DFT results

| Compound | Symmetry | Case | Functional | Band gap of the bands used, in HSE06 with spin-orbit coupling [eV] |
|---|---|---|---|---|
| monoclinic BaSe2S | P21 | temperature: 600, bands: hse06, carriers: electrons, doping: 19 | r2SCAN's bands fitted to HSE06's (with spin-orbit coupling) | 2.04 |
| Ag2GeSe2S | Cmc21 | - | r2SCAN's bands fitted to HSE06's (with spin-orbit coupling) | 1.17 |
| tetragonal MgBeSn2P4 | I-4 | - | r2SCAN's bands fitted to HSE06's (with spin-orbit coupling) | 1.86 |
| SnGe2Si | I-42d | - | r2SCAN's bands fitted to HSE06's (with spin-orbit coupling) | 0.92 |